First-principles data

We ran PBE+D3(BJ) on a free-standing 2D crystal of Ga2In2SSe3 [No. 8] (1 ML) (remark: doubtful) and found that its hole conductivity effective mass (directional harmonic mean) is 3.689 m_0.
When substitutional Au on the Pb site (AuPb) in orthorhombic lead chloride (1 out of 8) is calculated with DFT (PBEsol), the cell parameter a is 7.660 Å, the length of lattice vector b is 4.333 Å, the cell length c is 9.268 Å, the average of the 7 shortest interatomic distances from the doping site is 2.884 Å and the atomic volume change ΔΩ/Ω_0 is 0.216 %.
When a free-standing 2D crystal of PtSnS4 [No. 10] (2 monolayers) is calculated with PBE+D3(BJ), the calculated electronic band gap is 1.25 eV.
When a sheet of γ-GaSe [R3m] (1 layer) is calculated with PBEsol+D3+SOC, the electron affinity χ is 3.79 eV. In the lab, GaSe (phase not stated) shows an electron affinity of 3.35 eV.
When an aluminum tantalate(100) slab [No. 12] (film 11.6 angstroms in thickness) is calculated with DFT (PBE) (remark: doubtful: it includes the strain energy of another functional's geometry), the γ_surf is 1.45 J m-2.
When NbTiO4 [No. 113] is calculated with DFT (LDA), the cell parameter a is 4.684 Å and the cell length c is 5.922 Å.
We ran DFT (PBEsol) on an InCd(010) slab [No. 65] (film 18.9 angstroms in thickness) (remark: doubtful) and found that its DOS(E_F) is 0.434 states/eV per atom.
We ran DFT (PBEsol) on a NiFe4(110) slab [No. 87] (film 4.4 angstroms in thickness) and found that its WF is 4.16 eV.
We ran DFT (PBEsol) on a CuPt-ordered In0.5Ga0.5P(11-20) slab [No. 160] (film 6.1 angstroms in thickness) and found that its ionisation energy is 5.29 eV.
When Sr substituting for Ca in CaN2 [I4/mmm] (1 in 8) is calculated with DFT (PBEsol), the N(E) within ~0.4 eV of E_F is 0.451 states/eV per atom.
When a slab cut parallel to the (0001) plane of ordered In0.25Al0.75 (thickness of about 8 Å, with substitution of the outermost In by Cd) is calculated with DFT (PBEsol) (remark: doubtful), the WF is 3.97 eV.
We ran PBE+D3(BJ) on a free-standing 2D crystal of vanadium disulfide [No. 164] (3 monolayers) and found that its energy of cleavage is 0.64 J m-2.